Task: estimate the r²SCAN+rVV10//rev-vdW-DF2 result for the reaction Ir(MeCp)(cod)* → Ir(cod)* + (MeCp)* on Ir(111) (cod: 1,5-cyclooctadiene) (remark: this method puts whole depositions too far uphill).
Answer: ΔE_rxn (species adsorbed separately) -3.14 eV

Q: What does r²SCAN ΔSCF on r²SCAN+rVV10 geometries give for a surface Rh atom (bonded to H and 9 Rh, and to Si of the adsorbate; 0.1 Å above the adsorbate-free surface's top heavy atom; one of 3 alike) beside reacted SiH4 (split into SiH (on Rh) and 3 × H (on Rh)) on bare Rh(111) (coverage 1.01 per nm²) (remark: its lab check passed, but had no case like this; other products may be lower)?
A: The binding energy E_b of the rhodium 3d5/2 level with respect to the Fermi energy after calibration to one experimental line is 307.07 eV, the rhodium 3d5/2 core-electron binding energy shift (ΔCEBE) from the same level in the substrate is -0.15 eV, the ΔBE_initial(Rh 3d5/2) vs. substrate peak is -0.41 eV and the final-state contribution to the Rh 3d5/2 core-level shift relative to the substrate peak is 0.26 eV.

Task: estimate the r2SCAN result for a Zn atom (bonded to 3 O; to 4 O without the defect; 1.49 Å from the defect) at an O vacancy (charge 0; the missing O was bonded to 4 Zn; nearest metals Zn at 1.5 Å, Zn at 1.5 Å, Zn at 1.8 Å, Ga at 2.9 Å and Zn at 3.0 Å) in amorphous gallium-zinc oxide (1:2 Ga:Zn) (remark: such values missed their lab check; a learned potential made the glass).
Answer: ⁶⁷Zn quadrupole coupling constant (C_Q) -6.9 MHz and EFG tensor asymmetry 0.79

Q: What does RPBE//rev-vdW-DF2 give for the reaction RuCl(CO)2* → Ru(CO)2* + Cl* on Ru(0001)?
A: The forward barrier E_a,fwd, referenced to the adsorbed reactant is 0.09 eV.

Task: estimate the HSE06 result for a Si atom (bonded to 3 O at 1.62 to 1.65 Å and 1 N at 1.74 Å; 4.4 Å into the amorphous SiO2 from the interface) in a stack of nitrogen-containing SiO2 on the (001) surface of silicon (remark: one small model of the interface).
Answer: ground-state IAO charge of Si 1.75 e

Task: estimate the HSE06 on r²SCAN+rVV10 geometries result for substitutionally doped 2H-WS2 (P63/mmc, Br on S, site fraction 6.25%, N_Br = 2.3×10²¹ cm⁻³) (layered bulk, neutral dopants in a periodic supercell, undoped r2SCAN+rVV10 lattice parameters, without SOC) (remark: not checked against measurements).
Answer: shift on doping of the fourth-lowest level into which the conduction band edge splits 0.601 eV and spectral weight of the fourth-lowest level into which the conduction band edge splits 7 %

Q: What does HSE06 on r²SCAN geometries give for an O atom (bonded to 1 In, 1 Ga and 2 Zn; 3.98 Å from the defect) at interstitial H (charge -1; as a hydroxyl; nearest metals Zn at 2.4 Å, Ga at 2.5 Å, In at 2.6 Å, In at 2.7 Å and In at 2.8 Å) in amorphous In-Ga-Zn-O (In:Ga:Zn = 5:1:3) (remark: such values missed their lab check; a learned potential made the glass; metals trap two of the electrons, and in HSE06 such forms are almost never as stable as charge +1)?
A: The C_Q(¹⁷O) is 3.46 MHz.

Task: estimate the r²SCAN+rVV10//rev-vdW-DF2 result for an adlayer of Cp on Mo/Si-terminated tetragonal MoSi2(110) (1.25 nm² cell) (remark: not checked against measurements).
Answer: mean formation energy per adsorbate at 0.8 per nm², against CH4(g) and H2(g) 5.61 eV, mean formation energy per adsorbate at 1.6 per nm², against CH4(g) and H2(g) 5.69 eV, mean formation energy per adsorbate at 2.4 per nm², against CH4(g) and H2(g) 5.75 eV, mean formation energy per adsorbate at 3.2 per nm², against CH4(g) and H2(g) 5.93 eV, mean formation energy per adsorbate at 4.0 per nm², against CH4(g) and H2(g) 6.28 eV and mean formation energy per adsorbate at 4.8 per nm², against CH4(g) and H2(g) 6.53 eV